First-principles data

According to r2SCAN, Ba4PtSi3 (Pmm2) has a mean atomic volume of 32 Å3/atom. According to r2SCAN, K2Ca2Ge2O7 (P-31m) has a mean atomic volume of 14 Å3/atom.